DFT results

compound	case	theory	remark	result
Yb-doped tetragonal (P42/nmc) HfO2 with Yb on 12.5% of cation sites and compensating vacancies on 3.12% of O sites	cell and ions relaxed to zero stress, single Hf28Yb4O62 SQS cell	r2SCAN+rVV10	the tetragonal cell is distorted, and is tetragonal only on average	mean Yb charge state from Bader partitioning, positive for electron loss 2.23 e; mean Hf charge state from Bader partitioning, positive for electron loss 2.73 e; mean O charge state from Bader partitioning, positive for electron loss -1.38 e
Yb-doped tetragonal (P42/nmc) ZrO2 with Yb on 18.8% of cation sites and compensating vacancies on 4.69% of O sites	cell and ions relaxed to zero stress, single Zr26Yb6O61 SQS cell	r2SCAN+rVV10	nearer to cubic than to tetragonal	mean Yb charge state from Bader partitioning, positive for electron loss 2.23 e; mean Zr charge state from Bader partitioning, positive for electron loss 2.69 e; mean O charge state from Bader partitioning, positive for electron loss -1.36 e